Within PBE+D3, the (11-20) surface of 1H-CaAlSi [P-6m2] (4.2 Å film) is found to have a near-Fermi-level density of states (DOS, window half-width ≈ 0.2 eV) of 1.023 states/eV per atom. the magnesium zinc oxide Mg3Zn2O5 [C2/m, #12] was studied in HSE06 hybrid DFT, where its theoretical max. energy gap near E_F equals 4.631 eV and its theoretical gap between the highest occupied and lowest unoccupied levels equals 4.631 eV.